Calculated properties

With r2SCAN+rVV10, we obtain for a C atom (in C5H5; bonded to H and 2 C; one of 4 alike) of reacted MgCp2 (split into C5H5Mg (on O) and C5H5 (on Si)) on dried a-SiO$_{2}$ slab with a free OH coverage of 1.4 nm⁻² and strained Si exposed at the surface (adsorbed at an areal density of 0.69/nm²) (remark: one small patch, and a learned potential made the glass; the surface is metastable, as it has a lower form; other products may be lower) a C-H bond distance of 1.08 Å, a minimum bond distance r$_{min}$(C–C) of 1.36 Å, a longest C–C bond length of 1.45 Å and a height above the topmost non-hydrogen atom of the adsorbate-free surface of 1.3 Å.